PBE+D3(BJ) run on orthorhombic CrO3 (Ama2, No. 40), under uniaxial strain of +0.75% in the [001] direction (remark: without LO-TO splitting) finished: top optical phonon = 1049 cm⁻¹
PW91 run on rhombohedral RhCo (R-3m, No. 166), (11-20) plane strained biaxially by +3.6% finished: density of states within about 0.2 eV of the Fermi level = 1.537 states/eV per atom, mean Fermi velocity = 3.350 10⁵ m/s, spin polarisation near the Fermi level = -35.97 %, largest spin moment on one atom = 1.904 μB, energy relative to the unstrained cell = 39.12 meV/atom, mean in-plane stress, positive in tension = 12.92 GPa
optB86b-vdW run on hexagonal GaTe finished: density of states within about 0.2 eV of the Fermi level = 0.018 states/eV per atom
r²SCAN run on rhombohedral InAlO3 (R32, No. 155) finished: bulk modulus = 213 GPa
r²SCAN run on cubic Mo (Im-3m, No. 229) finished: density of states within about 0.2 eV of the Fermi level = 0.545 states/eV per atom, mean Fermi velocity = 8.234 10⁵ m/s
PBE+D3(BJ) run on 2H-PbI2 (P-3m1, No. 164), -2.25% biaxial (0001) strain at constant perpendicular cell length finished: static permittivity = 16 [experiment: unstrained PbI2 (P-3m1): static permittivity 20.8 (at 0.5 to 1 MHz)]
PBEsol run on CsCl-type FeAl, (001) plane strained biaxially by -0.8% finished: net moment = 0.4 μB per atom
PBE run on tetragonal PbCaRu2O6 (I-42m, No. 121), under uniaxial strain of -3% in the [100] direction finished: lattice constant c = 8.090 Å, density = 7.523 g/cm³, mean distance to the nearest neighbour = 2.096 Å, shortest distance from O to its first shell of neighbours = 1.992 Å, longest distance from O to its first shell of neighbours = 2.025 Å, mean transverse strain = 1.026 %